With ωB97M-V/SMD//B3LYP-D4 with no outer waters, we obtain for aqueous [GeF(OH)4]⁻ (trigonal bipyramidal, singlet) a partial charge on Ge from IAO population analysis of 1.75 e, an IAO partial charge on coordinated F of -0.67 e, an average IAO charge per hydroxide ligand of -0.52 e and a maximum hydrogen IAO charge of 0.399 e.
Calculations on the [GeF4]²⁻ dianion in the aqueous phase (disphenoidal geometry, multiplicity 1) with ωB97M-V/SMD//B3LYP-D4 with no outer waters yield a partial charge on Ge from IAO population analysis of 0.88 e and a mean IAO ligand charge ⟨q(F)⟩ of -0.72 e.
Calculations on [Ge(C6H4O2)(OH)3]⁻(aq) (trigonal bipyramidal, singlet, ligand bound by 2 phenolic O; ligand, in any protonation state: catecholate) with ωB97M-V/SMD//B3LYP-D4 with no outer waters yield a partial charge on Ge from IAO population analysis of 1.70 e, an intrinsic atomic orbital charge on the catecholate ligand of -1.17 e, an average IAO charge per hydroxide ligand of -0.51 e and a maximum hydrogen IAO charge of 0.401 e.
With ωB97M-V/SMD//B3LYP-D4 with no outer waters, we obtain for [Ge(H3SiO4)(OH)4]⁻(aq) (trigonal bipyramidal, singlet, ligand bound by 1 O, protonated at O ×3; ligand, in any protonation state: silicate) a partial charge on Ge from IAO population analysis of 1.71 e, an intrinsic atomic orbital (IAO) charge of the H3SiO4 ligand of -0.71 e, an average IAO charge per hydroxide ligand of -0.50 e and a maximum hydrogen IAO charge of 0.421 e.